Computed values

- diffusion of the pair of substitutional Nb and a vacancy on Al sites along the Σ5 (310)[001] symmetric tilt grain boundary in L12 Al3Sc: DFT-r2SCAN (remark: not checked against measurements) defect formation energy at the boundary minus that of the same defect in bulk Al3Sc -2.57 eV